DFT results

At the HISS+SOC level, a (10-11)-oriented surface of Bi6Ca8Sr (R-3) (14.8 Å film) shows a calculated minimum direct band gap of 0.786 eV.